DFT (r2SCAN) gives FeRhCoSi in F-43m (+2% uniaxial strain along [001]) a lowest optical-branch frequency at the BZ center (negative for an imaginary mode) of 194.1 cm-1. PET-OMAD-S (machine-learned potential) predicts that YAgGa in P6₃/mmc has a lowest optical-branch frequency at the BZ center (negative for an imaginary mode) of -43.26 cm-1. hybrid DFT (HSE06) predicts that MgAlIn₂ in I4̄m2 ((001) plane strained biaxially by +3%, remaining dimensions unchanged) has a lowest optical-branch frequency at the BZ center (negative for an imaginary mode) of 78.08 cm-1. DFT (r2SCAN) predicts that Cs3H2F in P-3m1 has a lowest optical-branch frequency at the BZ center (negative for an imaginary mode) of 34.60 cm-1, an average high-frequency dielectric constant of 2.660, a long-wavelength index of refraction (isotropic average) of 1.631 and a ne − no of 0.000. DFT (PBEsol) predicts that Cd2Zn3S2Se3 in R3m (-1% biaxial strain in the (11-20) plane) has a lowest optical-branch frequency at the BZ center (negative for an imaginary mode) of 28.40 cm-1. PET-OMat-S (machine-learned potential) predicts that Hf₂Ta₂Al₃ in P6/mmm has a lowest optical-branch frequency at the BZ center (negative for an imaginary mode) of 85.60 cm-1. PET-MAD-S 1.6 (machine-learned potential) gives CuIr₃ in Cmmm a lowest optical-branch frequency at the BZ center (negative for an imaginary mode) of 62.07 cm-1. PET-OMat-S (machine-learned potential) predicts that MgCd2ZnO4 in Amm2 has a lowest optical-branch frequency at the BZ center (negative for an imaginary mode) of 60.18 cm-1, an average κL at 300 K of 16.62 W/m-K and a mean κ_lat of the monoisotopic crystal at T = 300 K of 17.57 W/m-K. PET-OMAD-S (machine-learned potential) predicts that Sb₃AlAs₄ in P3m1 (same cell size and shape as In₃AlAs₄) has a lowest optical-branch frequency at the BZ center (negative for an imaginary mode) of -40.02 cm-1. DFT (PBEsol) predicts that RuCuAl2 in Cm has a lowest optical-branch frequency at the BZ center (negative for an imaginary mode) of 120.9 cm-1. DFT (PBEsol) predicts that LiZrIrGe in F4̄3m has a lowest optical-branch frequency at the BZ center (negative for an imaginary mode) of 162.3 cm-1, an average κL at 300 K of 10.10 W/m-K and a mean κ_lat of the monoisotopic crystal at T = 300 K of 10.43 W/m-K. DFT (r2SCAN) predicts that Ag2Bi2S3Se in C2 has a lowest optical-branch frequency at the BZ center (negative for an imaginary mode) of -39.66 cm-1. PET-OMat-S (machine-learned potential) gives YTaN₂O in Pmc2₁ a lowest optical-branch frequency at the BZ center (negative for an imaginary mode) of 85.74 cm-1. PET-OMat-S (machine-learned potential) predicts that Al₂Cu₃Ge in R3̄m has a lowest optical-branch frequency at the BZ center (negative for an imaginary mode) of -65.67 cm-1. SevenNet-l3i5 (machine-learned potential) predicts that MgHgZnCdTe4 in Cm (-3% biaxial strain in the (010) plane) has a lowest optical-branch frequency at the BZ center (negative for an imaginary mode) of 20.14 cm-1. DFT (PBEsol) gives Sr₄Zn₃HgAs₄ in P1 a lowest optical-branch frequency at the BZ center (negative for an imaginary mode) of 41.62 cm-1. HSE12s gives HfPtAu₂ in P4/mmm a lowest optical-branch frequency at the BZ center (negative for an imaginary mode) of 18.85 cm-1. PET-MAD-S 1.6 (machine-learned potential) gives MgZn₄Se₅ in I4̄m2 a lowest optical-branch frequency at the BZ center (negative for an imaginary mode) of 49.45 cm-1. DFT (PBEsol) predicts that B1 HfN (+5.4% shear deformation between [110] and [001]) has a lowest optical-branch frequency at the BZ center (negative for an imaginary mode) of 497.4 cm-1, a λ of 0.697 and an electron mean free path at 300 K of 6.300 nm. HSE06+D3(BJ) gives V3S2 in I4/mmm (at 3 GPa) a lowest optical-branch frequency at the BZ center (negative for an imaginary mode) of 129.2 cm-1. PET-MAD-S 1.6+D3(BJ) (machine-learned potential) gives PF5 in P63/mmc (at 1 GPa) a lowest optical-branch frequency at the BZ center (negative for an imaginary mode) of 55.70 cm-1. DFT (r2SCAN) predicts that Pd4PtAg4 in I4/mmm (-1% uniaxial strain along [001]) has a lowest optical-branch frequency at the BZ center (negative for an imaginary mode) of 100.2 cm-1. DFT (PBEsol) gives Mn₂FeZn in F4̄3m (remark: doubtful) a lowest optical-branch frequency at the BZ center (negative for an imaginary mode) of 128.6 cm-1. hybrid DFT (HSE06) gives rock-salt ZrN in Fm-3m (-2.4% biaxial strain in the (111) plane) a lowest optical-branch frequency at the BZ center (negative for an imaginary mode) of 528.2 cm-1. DFT (PBEsol) predicts that Ca₄Au₂SbP in P2/m (same cell size and shape as Ca₄Au₂AsP) has a lowest optical-branch frequency at the BZ center (negative for an imaginary mode) of -65.09 cm-1. PET-OMat-S (machine-learned potential) gives VZnAl₂ in I4̄m2 a lowest optical-branch frequency at the BZ center (negative for an imaginary mode) of 166.1 cm-1. DFT (PBEsol) gives TiBiS2 in P-6m2 (+5.4% shear strain between [11-20] and [0001]) a lowest optical-branch frequency at the BZ center (negative for an imaginary mode) of 38.59 cm-1. DFT (PBEsol) gives Ba₂AuO₄ in I4/mmm a lowest optical-branch frequency at the BZ center (negative for an imaginary mode) of 84.79 cm-1, an ab-plane electron-phonon resistivity at 300 K of 28.79 μΩ cm, a c-axis resistivity due to electron-phonon scattering at 300 K of 16770 μΩ cm, a λ of 0.452 and an electron mean free path at 300 K of 7.010 nm. DFT (r2SCAN) predicts that InGaPSb in Pmm2 (+1.5% uniaxial deformation along [100]) has a lowest optical-branch frequency at the BZ center (negative for an imaginary mode) of 34.08 cm-1. DFT (PBEsol) predicts that chalcopyrite CdSnAs₂ (+1% uniaxial deformation along [110]) has a lowest optical-branch frequency at the BZ center (negative for an imaginary mode) of 40.46 cm-1. DFT (r2SCAN) predicts that GaB₂N₂P in I4̄m2 (under an applied pressure of 3 GPa) has a lowest optical-branch frequency at the BZ center (negative for an imaginary mode) of 212.1 cm-1, an average κL at 300 K of 41.51 W/m-K, a basal-plane (⊥ c) lattice thermal conductivity at T = 300 K of 48.19 W/m-K and a mean κ_lat of the monoisotopic crystal at T = 300 K of 44.08 W/m-K. HSE06+D3(BJ) predicts that BiSAt in P21/m (+3% uniaxial strain along [100]) has a lowest optical-branch frequency at the BZ center (negative for an imaginary mode) of 40.24 cm-1.